WRe2S2Se4 in P3m1 by r2SCAN+D3(BJ) -> volume 19.7 Å³/atom
Ti5Co4Pt in P4/mmm by r2SCAN meta-GGA -> volume 13.8 Å³/atom